Simulation summary

Crystal & Space group & Method & Calculated band-gap energy [eV] & experiment \\
\hline
cryolite-type Na$_3$CrF$_6$ & - & DFT-HSE06 & 6.0 & - \\
CaSiO$_3$ perovskite & I4/mcm & DFT-HSE06 & 6.0 & - \\
GaSiO$_3$ & I4$_1$/a & DFT-HSE06 & 4.4 & - \\
Ag2GeO3 & P212121 & DFT-HSE06 & 1.2 & Ag2GeO3 (phase not stated): band gap 1.8 eV \\
CaAu & Cmcm & r2SCAN+rVV10 & 0.0 & - \\
Sc$_2$TaN$_3$ & Pnma & DFT-r2SCAN & 0.0 & - \\
Gd2W3O12 & Pbcn & DFT-HSE06 & 6.2 & - \\
HfCu$_6$Si$_2$ & P4/mmm & DFT-HSE06 & 0.0 & - \\